| Formula | Symmetry | Functional | Strong-absorption onset (α = 10 μm⁻¹) [eV] | 589 nm reflectivity [%] | Real part of the complex refractive index at 589 nm | Im(ñ) at 589 nm | Real part of the complex refractive index at 193 nm | Im(ñ) at 193 nm |
|---|---|---|---|---|---|---|---|---|
| Hf2Zr2S7Se | P3m1, trigonal | r²SCAN+rVV10 | 1.893 | 36.68 | 3.785 | 1.006 | 2.300 | 1.980 |